DFT results

r²SCAN with HSE06 band edges run on tetragonal perovskite TiBaO3, point defect B(Ba), growth conditions chosen to minimise the dopant's formation energy, chemical potentials of -0.65 eV (B) and -2.8 eV (Ba) referenced to the elements (remark: the perfect host is probably unstable at 0 K; not checked against measurements) finished: formation energy with Fermi level at valence band top (charge +1) = -1.04 eV, formation energy with Fermi level in mid gap = 0.61 eV
HSE06 ΔSCF on r²SCAN geometries run on 2H-MoS2 [P63/mmc, #194], P(S)-V(S), 2H polytype, at the measured lattice, charge -1, atom: P with 3 Mo at 2.40 to 2.46 Å and 2 S at 3.07 to 3.09 Å, part of the defect (remark: such values missed their lab check, which had only other elements) finished: core-level P 2p binding-energy shift (relative to P on S's site at charge -1) = 0.04 eV
r²SCAN+rVV10 run on fluorinated bixbyite In2O3(111) with 3.4 F/nm², reaction In* + 3 F* + 2 H(Me2amd)(g) → In vacancy + InF(Me2amd)2(g) + 2 HF(g) (Me2amd = N,N'-dimethylacetamidinate) at a top In atom (originally bonded to 3 O and 3 F), 1.78 nm² supercell (remark: this method missed its lab check on which materials etch) finished: overall reaction energy per atom removed = 5.81 eV
DFT-PBEsol run on orthorhombic NiSi [Pnma, #62], point defect C(Si) (remark: not checked against measurements) finished: lowest principal value of the elastic dipole (positive if it expands the crystal) = -8.9 eV, middle principal value of the elastic dipole (positive if it expands the crystal) = -8.6 eV, highest principal value of the elastic dipole (positive if it expands the crystal) = -3.0 eV
scalar-relativistic CCSD(T) run on an isolated pair of neutral Si and Sn atoms, lowest electronic state found, classical scattering by the repulsive part of the potential, by centre-of-mass energy (remark: not checked against measurements; the basis may hold a barely bound electron too tightly) finished: momentum-transfer cross section (at 3000 eV) = 0.584 Å²
DFT-r2SCAN run on tetragonal-phase ZrO2 with space group P42/nmc, -3% biaxial strain relative to the polar phase's (001) plane, lowest-energy orientation for this phase (remark: the same calculation in r2SCAN+rVV10 missed its lab check) finished: mean static permittivity (at fixed strain) = 44.0, static permittivity normal to the film (at fixed strain, with its fourfold axis along the film's normal) = 17.6, lowest principal static permittivity (at fixed strain) = 17.6, middle principal static permittivity (at fixed strain) = 50.6, highest principal static permittivity (at fixed strain) = 63.8
r²SCAN+rVV10 run on clean Ru(0001), (2,4-dimethylpentadienyl)(ethylcyclopentadienyl)ruthenium adsorbed on a full inhibitor layer of butanethiol (bound by BuSH → C4H9S* + ½ H2; 5.7 per nm²), surface cell area 1.57 nm² (remark: not checked against measurements) finished: molecular adsorption energy (negative if bound) = -0.54 eV
optB88-vdW//rev-vdW-DF2 run on CH3CCH on Si-terminated h-MoSi2(10-11) (remark: the same calculation in rev-vdW-DF2 missed its lab check on binding energies) finished: harmonic free energy of adsorption at 10 Pa (200 °C) = -1.18 eV, harmonic free energy of adsorption at 10 Pa (300 °C) = -0.90 eV, harmonic free energy of adsorption at 10 Pa (400 °C) = -0.62 eV
ωB97X-D3(BJ) run on intermediate in the gas-phase ligand metathesis MoCl5 + AlI3 → MoCl4I + AlClI2, doublet, with both the old and the new bonds finished: entropy at 298 K and 1 bar relative to the separated reactants = -184.3 J/(mol K), total Hirshfeld charge on the first reactant's atoms = 0.11 e, net spin population on the first reactant's atoms = 0.98
r²SCAN+rVV10 run on theta-Al2O3 (-201) slab model (space group C2/m, 2 cation layers, no substrate), Miller indices referred to a 11.8 × 2.9 × 5.6 Å cell, clean surface (remark: not checked against measurements; the film left that phase as it relaxed, and what it became depends on the search) finished: mean bond length in cation layer 1 (counted from the face with the higher vacuum level) = 1.808 Å, mean bond length in cation layer 2 (counted from the face with the higher vacuum level) = 1.828 Å
rev-vdW-DF2 run on vertical heterostructure of WS2, MoS2 and WS2 monolayers stacked AbA CaC AbA from the bottom up, stacking notation starts at the bottom, capitals mark anions, common in-plane lattice imposed on the layers (remark: not checked against measurements) finished: spacing between the facing atomic planes of layers 1 and 2 (from the bottom) = 3.036 Å, spacing between the facing atomic planes of layers 2 and 3 (from the bottom) = 3.036 Å
PBEsol (partly with r²SCAN force constants) + T-matrix and Boltzmann transport run on zinc-blende InP [F-43m], O on P's site, charge +1, no free-carrier scattering, 1e20 defects/cm³, 300 K, relaxation-time approximation (remark: the same calculation in r2SCAN missed its lab check on dopants that give free carriers; the defect's scattering is probably a little low; the change in the bonds probably reaches beyond the atoms calculated) finished: phonon frequency (below which 50% of the heat is carried) = 1.3 THz, phonon mean free path (below which 50% of the heat is carried) = 500 nm
harmonic transition-state theory on r²SCAN+rVV10//rev-vdW-DF2 run on Ti(CH3CH(CH3)O)4* → Ti(CH3CH(CH3)O)3* + CH3CH(CH3)O* on the Al-terminated Al3Ti(110) surface (remark: the same calculation in rev-vdW-DF2 missed its lab check on barriers) finished: log10 of the forward rate constant in s⁻¹ (200 °C) = 4.6, log10 of the forward rate constant in s⁻¹ (300 °C) = 6.2, log10 of the forward rate constant in s⁻¹ (400 °C) = 7.3, log10 of the backward rate constant in s⁻¹ (300 °C, per site at unit coverages) = 5.1, log10 of the reaction probability per collision from the gas (300 °C) = 0.0
PBE0-D3(BJ)//ωB97X-D3(BJ) run on gas-phase ion-pair formation e⁻ + Hacnac → acnac⁺ (rearranged) + H⁻ + e⁻, parent molecule: 4-methylamino-3-penten-2-one, acnac: the neutral radical of the 4-methylamino-3-penten-2-onato ligand (remark: not checked against measurements) finished: thermochemical threshold energy at 0 K = 9.38 eV
r²SCAN on r²SCAN+rVV10 geometries run on a-HfO2, one Ne atom, bottleneck geometry for a single cell: centre to nearest atom of the empty glass 1.56 Å, shortest guest–glass separation Ne···O 2.21 Å (remark: not checked against measurements; a learned potential made the glass; bonds of the glass change; the gas only turns or shifts at the saddle) finished: barrier to permeation (highest point of the easiest path through the glass, relative to the free gas) = 2.66 eV
PBE0-D3(BJ)//ωB97X-D3(BJ) run on gas-phase ligand exchange Ir(acac)(CO)2 + Al(C2H5)3 → Ir(C2H5)(CO)2 + Al(C2H5)2(acac), acac: acetylacetonate (remark: not checked against measurements) finished: reaction enthalpy at 298 K = -99.6 kJ/mol